Relaxed structures from a DFT study of one Zr atom on free-standing graphene with a single C vacancy whose 3 rim atoms are replaced by N

They can include metastable forms and reference structures, such as a clean host or a free molecule. Learned potentials proposed many of the starting structures, and made any amorphous part.

A slab (C68N3, net moment 1 μB), relaxed in r2SCAN+rVV10:
71
Lattice="14.7285 0 0 -7.3642 12.7552 0 0 0 14" pbc="T T F"
N 6.053 12.008 6.829
C 6.086 10.677 6.939
C 4.917 12.699 6.948
C 7.348 1.415 7.046
C 9.817 1.411 7.019
C 12.303 1.392 7
C 8.584 2.121 7.031
C 11.069 2.103 7.01
C 8.579 3.54 7.029
C 11.043 3.534 7.014
C -1.238 3.56 7.025
C 9.811 4.245 7.018
C -0.015 4.266 7.04
C 7.348 4.25 7.038
C 12.261 4.255 7.006
C -2.469 5.67 7.003
C -0.014 5.68 7.024
C 2.44 5.669 7.042
C 4.893 5.668 7.044
C 7.349 5.671 7.028
C 9.805 5.668 7.012
C -1.242 6.38 7.008
C 1.213 6.38 7.029
C 3.667 6.377 7.041
C 6.123 6.386 7.029
C 8.575 6.386 7.016
C 11.032 6.376 7.004
C -3.694 7.792 7.004
C -1.24 7.794 7.01
C 1.213 7.795 7.025
C 3.667 7.794 7.034
C 6.124 7.809 7.013
C 8.575 7.808 7.01
C -2.465 8.5 7.009
C -0.013 8.503 7.019
C 2.439 8.501 7.028
C 4.893 8.505 7.023
C 7.35 8.548 7.001
C 9.81 8.501 7.006
C -4.905 9.914 7.021
C -2.457 9.913 7.025
C -0.013 9.919 7.026
C 2.432 9.915 7.022
C 4.881 9.919 7.005
C 7.351 9.972 6.98
C -3.683 10.619 7.037
C -1.237 10.626 7.032
C 1.211 10.627 7.03
C 3.657 10.622 7.008
C -6.108 10.671 7.036
C -1.24 12.044 7.044
C 1.212 12.045 7.037
C 3.659 12.034 7.009
C -0.014 12.754 7.043
C 2.44 12.751 7.029
C 2.39 1.387 7.131
C 4.879 1.409 7.075
C -1.185 2.14 7.064
C 1.147 2.135 7.125
C 3.624 2.1 7.097
C 6.111 2.12 7.06
C 3.653 3.531 7.076
C 6.117 3.539 7.055
C 1.205 3.556 7.065
C 4.885 4.244 7.06
C 2.436 4.253 7.06
N -6.085 11.999 7.115
C -3.686 12.031 7.062
C -4.946 12.691 7.106
C -2.468 12.749 7.061
N -0.024 1.497 7.171
